Calculated properties

Na₂MgSi₅O₁₂ clinopyroxene / r2SCAN+SOC / hole-band spin splitting: 0.00 meV / valence-band spin-splitting strength α_v: 0.00 eV Å / conduction-band spin splitting: 0.00 meV / CB spin-splitting coefficient α: 0.00 eV Å
monoclinic SbBO₃ (Cc, monoclinic) / r2SCAN+SOC / hole-band spin splitting: 6 meV / conduction-band spin splitting: 140 meV
rhombohedral Ca₃SF₃ (R3̄, rhombohedral) / r2SCAN+SOC / hole-band spin splitting: 0.00 meV / valence-band spin-splitting strength α_v: 0.00 eV Å / conduction-band spin splitting: 0.00 meV / CB spin-splitting coefficient α: 0.00 eV Å
rhombohedral PbCd₂UO₆ (R3̄, rhombohedral) / r2SCAN+SOC / hole-band spin splitting: 0.00 meV / valence-band spin-splitting strength α_v: 0.00 eV Å / conduction-band spin splitting: 0.00 meV / CB spin-splitting coefficient α: 0.00 eV Å
monoclinic Ba₆O₅Se (C2/m, monoclinic) / r2SCAN+SOC / hole-band spin splitting: 0.00 meV / valence-band spin-splitting strength α_v: 0.00 eV Å / conduction-band spin splitting: 0.00 meV / CB spin-splitting coefficient α: 0.00 eV Å
La2GaAlO6 (C2/m) / r2SCAN+SOC / hole-band spin splitting: 0.00 meV / valence-band spin-splitting strength α_v: 0.00 eV Å / conduction-band spin splitting: 0.00 meV / CB spin-splitting coefficient α: 0.00 eV Å
RbCuZrS3 (Cmcm) / r2SCAN+SOC / hole-band spin splitting: 0.00 meV / valence-band spin-splitting strength α_v: 0.00 eV Å / conduction-band spin splitting: 0.00 meV / CB spin-splitting coefficient α: 0.00 eV Å
orthorhombic Sr₅Al₂Sb₆ (Pnma, orthorhombic) / r2SCAN+SOC / hole-band spin splitting: 0.00 meV / valence-band spin-splitting strength α_v: 0.00 eV Å / conduction-band spin splitting: 0.00 meV / CB spin-splitting coefficient α: 0.00 eV Å
LuTeAt (Pmmn) / r2SCAN+SOC / hole-band spin splitting: 0.00 meV / valence-band spin-splitting strength α_v: 0.00 eV Å / conduction-band spin splitting: 0.00 meV / CB spin-splitting coefficient α: 0.00 eV Å
triclinic C₃₆H₄₄ (P1̄, triclinic) / r2SCAN+SOC / hole-band spin splitting: 0.00 meV / valence-band spin-splitting strength α_v: 0.00 eV Å / conduction-band spin splitting: 0.00 meV / CB spin-splitting coefficient α: 0.00 eV Å
orthorhombic K₂CaMgP₂ (Ibam, orthorhombic) / r2SCAN+SOC / hole-band spin splitting: 0.00 meV / valence-band spin-splitting strength α_v: 0.00 eV Å / conduction-band spin splitting: 0.00 meV / CB spin-splitting coefficient α: 0.00 eV Å
monoclinic K₃PaGe₂Te₆ (C2/m, monoclinic) / r2SCAN+SOC / hole-band spin splitting: 0.00 meV / valence-band spin-splitting strength α_v: 0.00 eV Å / conduction-band spin splitting: 0.00 meV / CB spin-splitting coefficient α: 0.00 eV Å
Sr6PN2Cl3 (C2/m) / r2SCAN+SOC / hole-band spin splitting: 0.00 meV / valence-band spin-splitting strength α_v: 0.00 eV Å / conduction-band spin splitting: 0.00 meV / CB spin-splitting coefficient α: 0.00 eV Å
hexagonal Rb₃P (P6₃/mmc, hexagonal) / r2SCAN+SOC / hole-band spin splitting: 0.00 meV / valence-band spin-splitting strength α_v: 0.00 eV Å / conduction-band spin splitting: 0.00 meV / CB spin-splitting coefficient α: 0.00 eV Å
orthorhombic SrCdGa₄O₈ (Imm2, orthorhombic) / r2SCAN+SOC / hole-band spin splitting: 0.00 meV / conduction-band spin splitting: 0.00 meV
orthorhombic Sr₆Br₇Cl₅ (Amm2, orthorhombic) / r2SCAN+SOC / hole-band spin splitting: 0.00 meV / conduction-band spin splitting: 0.00 meV
(H3O)SbF6 (I213) / r2SCAN+SOC / hole-band spin splitting: 0.00 meV / conduction-band spin splitting: 0.00 meV
monoclinic BiInCl₄ (C2/c, monoclinic) / r2SCAN+SOC / hole-band spin splitting: 0.00 meV / valence-band spin-splitting strength α_v: 0.00 eV Å / conduction-band spin splitting: 0.00 meV / CB spin-splitting coefficient α: 0.00 eV Å
ZnScAlO4 (Imma) / r2SCAN+SOC / hole-band spin splitting: 0.00 meV / valence-band spin-splitting strength α_v: 0.00 eV Å / conduction-band spin splitting: 0.00 meV / CB spin-splitting coefficient α: 0.00 eV Å
Cs2Ni2PdS4 (Fmmm) / r2SCAN+SOC / hole-band spin splitting: 0.00 meV / valence-band spin-splitting strength α_v: 0.00 eV Å / conduction-band spin splitting: 0.00 meV / CB spin-splitting coefficient α: 0.00 eV Å
cubic Sr₆SnO₈ (Fm3̄m, cubic) / r2SCAN+SOC / hole-band spin splitting: 0.00 meV / valence-band spin-splitting strength α_v: 0.00 eV Å / conduction-band spin splitting: 0.00 meV / CB spin-splitting coefficient α: 0.00 eV Å
orthorhombic K₃Y(BO₃)₂ (Pnnm, orthorhombic) / r2SCAN+SOC / hole-band spin splitting: 0.00 meV / valence-band spin-splitting strength α_v: 0.00 eV Å / conduction-band spin splitting: 0.00 meV / CB spin-splitting coefficient α: 0.00 eV Å
monoclinic K₂Na₃TlCl₆ (C2/m, monoclinic) / r2SCAN+SOC / hole-band spin splitting: 0.00 meV / valence-band spin-splitting strength α_v: 0.00 eV Å / conduction-band spin splitting: 0.00 meV / CB spin-splitting coefficient α: 0.00 eV Å
monoclinic Rb₂ThBr₄Cl₂ (C2/m, monoclinic) / r2SCAN+SOC / hole-band spin splitting: 0.00 meV / valence-band spin-splitting strength α_v: 0.00 eV Å / conduction-band spin splitting: 0.00 meV / CB spin-splitting coefficient α: 0.00 eV Å
C20H18N4O4 (P-1) / r2SCAN+SOC / hole-band spin splitting: 0.00 meV / valence-band spin-splitting strength α_v: 0.00 eV Å / conduction-band spin splitting: 0.00 meV / CB spin-splitting coefficient α: 0.00 eV Å
Lu2GeO5 (P21/c) / r2SCAN+SOC / hole-band spin splitting: 0.00 meV / valence-band spin-splitting strength α_v: 0.00 eV Å / conduction-band spin splitting: 0.00 meV / CB spin-splitting coefficient α: 0.00 eV Å
La3NSe3 (C2/m) / r2SCAN+SOC / hole-band spin splitting: 0.00 meV / valence-band spin-splitting strength α_v: 0.00 eV Å / conduction-band spin splitting: 0.00 meV / CB spin-splitting coefficient α: 0.00 eV Å
triclinic C₁₈H₃₀Ag₆N₄O₁₈S₂ (P1̄, triclinic) / r2SCAN+SOC / hole-band spin splitting: 0.00 meV / valence-band spin-splitting strength α_v: 0.00 eV Å / conduction-band spin splitting: 0.00 meV / CB spin-splitting coefficient α: 0.00 eV Å
trigonal RbMgScCl₆ (P3̄1c, trigonal) / r2SCAN+SOC / hole-band spin splitting: 0.00 meV / valence-band spin-splitting strength α_v: 0.00 eV Å / conduction-band spin splitting: 0.00 meV / CB spin-splitting coefficient α: 0.00 eV Å
tetragonal Cs₂ZnPdCl₆ (I4/mmm, tetragonal) / r2SCAN+SOC / hole-band spin splitting: 0.00 meV / valence-band spin-splitting strength α_v: 0.00 eV Å / conduction-band spin splitting: 0.00 meV / CB spin-splitting coefficient α: 0.00 eV Å
monoclinic AgBO₂ (Cc, monoclinic) / r2SCAN+SOC / hole-band spin splitting: 5 meV / valence-band spin-splitting strength α_v: 0.06 eV Å / conduction-band spin splitting: 0.00 meV
triclinic C₁₀H₁₈N₈NiO₂ (P1̄, triclinic) / r2SCAN+SOC / hole-band spin splitting: 0.00 meV / valence-band spin-splitting strength α_v: 0.00 eV Å / conduction-band spin splitting: 0.00 meV / CB spin-splitting coefficient α: 0.00 eV Å